With HSE06 (partly with r²SCAN force constants) + T-matrix and Boltzmann transport, we obtain for an antimony-on-gallium substitution in ZB GaAs ([defect] = 1×10²⁰ cm⁻³, q = +2, ignoring scattering from mobile carriers) (remark: the same calculation in r2SCAN missed its lab check on dopants that give free carriers; the defect's scattering is probably a little low; the change in the bonds probably reaches beyond the atoms calculated; from a small supercell, whose images affect the defect strongly) a reduction in lattice thermal conductivity at 300 K of 23 % and a defect-induced thermal resistivity at 300 K of 6.4 m K/kW. Calculations on a tungsten-on-aluminum substitution in B3 AlP (1 × 10^20 defects per cm^3, each with charge +1 and 2 unpaired electrons, no phonon scattering by free carriers) with PBEsol (partly with r²SCAN force constants) + T-matrix and Boltzmann transport (remark: the same calculation in r2SCAN missed its lab check on dopants that give free carriers; the defect's scattering is probably a little low; leaves out scattering by the defect's spin or reorientation) yield a reduction in lattice thermal conductivity at 300 K of 63 % and a defect-induced thermal resistivity at 300 K of 21 m K/kW. Calculations on a silicon-on-nitrogen substitution in α-GaN (charge state -1, free-carrier scattering neglected, defect concentration 1 × 10²⁰ cm⁻³, directionally averaged) with PBEsol (partly with r²SCAN force constants) + T-matrix and Boltzmann transport (remark: the same calculation in r2SCAN missed its lab check on dopants that give free carriers; the defect's scattering is probably a little low; the change in the bonds probably reaches beyond the atoms calculated) yield a reduction in lattice thermal conductivity at 300 K of 48 % and a defect-induced thermal resistivity at 300 K of 4.1 m K/kW. Calculations on C on Si's site in β-Si3N4 [P63/m] (neutral, 1e20 defects/cm³, averaged over directions) with HSE06 (partly with r²SCAN force constants) + T-matrix and Boltzmann transport (remark: the same calculation in r2SCAN missed its lab check; this method makes the pure crystal's conductivity far too high; a defect's relative effect may be much too large) yield a reduction in lattice thermal conductivity at 300 K of 23 %.